DFT results

formula & system & functional & remark & result \\
\hline
otherwise bare GaP(110) surface & reaction Cl* + H* → HCl(g) (recombinative desorption) at two top atoms that face each other across a trough (Ga-Cl and P-H), cell area 1.25 nm² & RPBE//r2SCAN+rVV10 & r2SCAN+rVV10 missed its lab check on barriers; the saddle may be that of another motion & activation energy 0.87 eV; reverse barrier height measured from the adsorbed product state 0.03 eV; largest energy rise from any state to any later state along the reaction coordinate, including product desorption 0.87 eV \\
α-cristobalite SiO2(101) with 4.9 single silanols per nm² & reaction Ta-O-H* + SiH(NMe2)3 → Ta-O-SiH(NMe2)2* + HNMe2 (next cycle's ligand exchange; following O-H* + TaCl5 → O-TaCl4* + HCl and then O-TaCl4* + H2O → O-TaCl3(OH)* + HCl and then O-TaCl3(OH)* + H2O → O-TaCl2(OH)2* + HCl and then O-TaCl2(OH)2* + H2O → O-TaCl(OH)3* + HCl and then O-TaCl(OH)3* + H2O → O-Ta(OH)4* + HCl; the grafted Ta is bonded to one O and one OH of the surface), 1.63 nm² cell & HSE06-D3(BJ)//r2SCAN+rVV10 with a ωB97M-V cluster correction & r2SCAN+rVV10 missed its lab check on barriers; a barrierless path may exist; a higher saddle may lie on the way; the saddle covers only a later part of the step & energy barrier relative to the adsorbed reactants 0.36 eV; E(TS) − E(separated reactants) -0.94 eV; largest energy rise from any state to any later state along the reaction coordinate, including product desorption 0.43 eV \\
hydroxyl-terminated α-Al$_2$O$_3$(0001), 15.3 bridging OH per nm² & reaction O-H* + Sb(OEt)3 → O-Sb(OEt)2* + EtOH (first ligand exchange), 1.37 nm² supercell & RPBE//r2SCAN+rVV10 & r2SCAN+rVV10 missed its lab check on barriers & forward barrier, highest climb from a minimum to a saddle point 0.81 eV; apparent barrier referenced to separated reactants 1.03 eV; reverse barrier (largest rise from a minimum to a saddle) 0.01 eV; overall barrier height, largest energy difference between any state and a later, higher one, counting desorption 1.03 eV \\
hydroxylated (0001) surface of hexagonal La$_2$O$_3$ with 10.0 OH groups per nm² & reaction O-AlEt2* + H2O → O-AlEt(OH)* + C2H6 (co-reactant's ligand exchange; following O-H* + AlEt3 → O-AlEt2* + C2H6; the grafted Al is bonded to one O and one OH of the surface), 1.20 nm² supercell & ωB97M-V//r2SCAN+rVV10 & r2SCAN+rVV10 missed its lab check on barriers; a higher saddle may lie on the way; the barrier may be largely the molecule's release from another site; the saddle covers only a later part of the step & activation barrier relative to the adsorbed state 1.14 eV; apparent barrier referenced to separated reactants 0.40 eV \\